Ce2CuKSe4 in Cmcm, orthorhombic by r2SCAN+rVV10 → energy above hull 0.0 meV/atom, cohesive energy 4.82 eV/atom, density 5.24 g/cm³
AgBr6RbSc in P312, trigonal by r2SCAN+rVV10 → nearest neighbours (Sc–Br) 2.65 Å, nearest neighbours (Ag–Br) 2.74 Å, nearest neighbours (Rb–Br) 3.36 Å
C10H8Cl2HgN2S2 in C2/c, monoclinic by r2SCAN+rVV10 shifted to the HSE06 gap → onset of direct absorption at 1 per μm 4.43 eV, calculated onset above band gap 0.03 eV, onset of direct absorption at 10 per μm 4.51 eV, direct absorption at 589 nm 0.00 per μm, efficiency of an ideal solar cell 0.5 μm thick by direct absorption 0.0 %
Ba6P2NBr3 in C2/m by r2SCAN+rVV10 → nearest neighbours (Ba–N) 2.84 Å, nearest neighbours (Ba–P) 3.14 Å, nearest neighbours (Ba–Br) 3.40 Å
C4H6Cl2CuN2O2 in Pc, monoclinic by r2SCAN+rVV10 → hole mass (along a) 11 m_e, hole mass (normal to the ab plane) 20 m_e, hole mass (along b) 34 m_e
As4Co3La2Pt in P-4m2, tetragonal by r2SCAN → formation energy -0.84 eV per atom
C17H16N2O5 in Cc, monoclinic by r2SCAN+rVV10 → formation energy -0.15 eV per atom
C15H16ClN3O4 in P-1 by r2SCAN+rVV10 → nearest neighbours (H–N) 1.02 Å, nearest neighbours (C–H) 1.07 Å, nearest neighbours (C–N) 1.34 Å, nearest neighbours (C–C) 1.36 Å, nearest neighbours (O–Cl) 1.44 Å
Y5AgAl2 in I4/mcm by r2SCAN → volume 27.2 Å³ per atom
Ag2O4P in P-1, triclinic by r2SCAN → electrons per atom (filled shells, Ag 4d) 9.6, band centre from the valence band top (filled shells, Ag 4d) -2.63 eV, electrons per atom (filled shells, P 3p) 1.0, band centre from the valence band top (filled shells, P 3p) -5.99 eV, electrons per atom (filled shells, O 2p) 5.0, band centre from the valence band top (filled shells, O 2p) -3.94 eV
AgCaMgSn2 in I-4m2, tetragonal by r2SCAN → elastic constant (C11) 77.9 GPa, elastic constant (C12) 34.3 GPa, elastic constant (C13) 33.1 GPa, elastic constant (C33) 110 GPa, elastic constant (C44) 25.2 GPa, elastic constant (C66) 14.4 GPa
Fe2GaMn in Immm, orthorhombic by r2SCAN → magnetic moment 2.11 μB per atom
Co4TaZn in F-43m, cubic by r2SCAN → interband ε2 (3 eV) 22, interband ε2 (5 eV) 8.9
Nb10Mo in C2/m by r2SCAN → permittivity at 633 nm (ε1) -3.8, permittivity at 633 nm (ε2) 22
CuSrTe3Y in Pnma, orthorhombic by r2SCAN+rVV10 → band centre from the valence band top (filled shells, Te 5p) -2.66 eV
O2Zr in Pbca, orthorhombic by r2SCAN → energy above hull 61 meV/atom, cohesive energy 7.47 eV/atom, density 5.11 g/cm³; vs measured: O2Zr (P21/c): cohesive energy = 7.59 eV per atom (atomization enthalpy at 298 K, from measured heats, thermochemical cycle); O2Zr (α, P21/c): density = 5.68 g/cm³
Co2PaZr in Amm2, orthorhombic by r2SCAN → volume 17.1 Å³ per atom
CaMn4Si5O15 in P-1 by r2SCAN+U → magnetic moment 0.00 μB per atom
IrRhY2 in P4/mmm, tetragonal by r2SCAN → reflectance (450 nm) 31 %, reflectance (550 nm) 52 %, reflectance (633 nm) 63 %, reflectance (650 nm) 64 %
AsHg3S3Sb in P21/c, monoclinic by HSE06 → calculated band gap 1.97 eV
Mg2P4Sr3 in C2/m, monoclinic by r2SCAN → mean Bader charge (Sr) 1.44 e, mean Bader charge (Mg) 1.59 e, mean Bader charge (P) -1.87 e
Ag4In3Sn in Pmm2 by r2SCAN → plasma frequency 6.38 eV, rms Fermi velocity 10.7 ×10⁵ m/s, resistivity times mean free path 13.3 ×10⁻¹⁶ Ω m², lowest plasma frequency 5.33 eV, highest plasma frequency 6.98 eV, resistivity times mean free path along best axis 11.4 ×10⁻¹⁶ Ω m²
Au4Bi10Pd in R-3m, rhombohedral by r2SCAN+rVV10 → nearest neighbours (Pd–Bi) 2.87 Å, nearest neighbours (Au–Bi) 2.99 Å
CuInRh2Sc4 in R-3m, rhombohedral by r2SCAN → mean Bader basin volume (Sc) 11.1 Å³, mean Bader basin volume (Rh) 27.3 Å³, mean Bader basin volume (Cu) 20.1 Å³, mean Bader basin volume (In) 25.4 Å³